First-principles data

We ran r2SCAN on ZnAg2Ca3(101) surface (P4/mmm, #123) (10.3 Å thick film) and found that its work function φ is 3.1 eV. When the (110) surface of Pd2B (Pnnm) (3.5 Å film) is calculated with MGGAC, the work function φ is 4.5 eV. We ran MS-PBEl on Sn substituting for Ga (next to 1 Ga and 3 Te) in a sheet of Ga2TeS (1 in 18) (remark: doubtful) and found that its work function φ is 3.8 eV. We ran LDA on SnGa3Pd(010) surface (P21/m, #11) (7.8 Å thick film) and found that its work function φ is 4.4 eV. We ran HSE06 on a (11-20) film of W2C (approx. thickness 10 Å, Nb instead of the outermost W) and found that its work function φ is 3.2 eV. When WNbTa4(110) surface (P4/mmm, #123) (9.2 Å thick film) is calculated with HISS+SOC, the work function φ is 5.0 eV. Experimentally, Al (fcc, Fm-3m) has a work function of 4.19 eV. We ran HSEsol on hcp Al(10-11) surface (19.6 Å thick film) and found that its work function φ is 4.1 eV. We ran HSE06 on Cu2CaSi(10-10) surface (P63/mmc, #194) (10.5 Å thick film) and found that its work function φ is 3.4 eV. When a (10-10) film of PdCrP (thickness: approx. 11 Å) is calculated with v2-sregTM, the work function φ is 4.3 eV. When In4Ni3(001) surface (C2/m, #12) (4.9 Å thick film) is calculated with HSE06, the work function φ is 4.2 eV. We ran r2SCAN+D3(BJ) on the (100) surface of Ir3Zn (I4/mmm) (5.7 Å film) and found that its work function φ is 5.3 eV. We ran optB88-vdW on WTi4Ge3(101) surface (I4/mcm, #140) (9.0 Å thick film) and found that its work function φ is 4.1 eV. When PdRhO2 delafossite(10-10) surface (3.5 Å thick film) is calculated with HSE06, the work function φ is 5.6 eV. When Al4Ti2Y(100) surface (I4/mmm, #139) (3.4 Å thick film) is calculated with rMS-RPBEl, the work function φ is 4.3 eV. When ordered ScAs0.5Sb0.5(110) surface (P4/mmm, #123) (11.2 Å thick film) is calculated with r2SCAN, the work function φ is 4.4 eV. When the (100) surface of RuNi4Al5 (C2/m) (11.8 Å film) is calculated with WC, the work function φ is 4.1 eV.